Simulation summary

r²SCAN on r²SCAN+rVV10 geometries gives the reaction Si-O + H2O → Si-OH + H-O of one molecule with one Si-O bond in densified amorphous SiO2 (at one 1.62 Å bond picked as typical, with the attacked Si bonded to 4 O, and the leaving O to 2 Si at an angle of 137° to the bond) (remark: barely checked against measurements; the glass is a bond-switching model; probably about 0.2 eV too low, to judge by coupled cluster on molecules; the attacked bond doesn't fully break) an ETS (vs. free gas + empty glass) of 1.78 eV.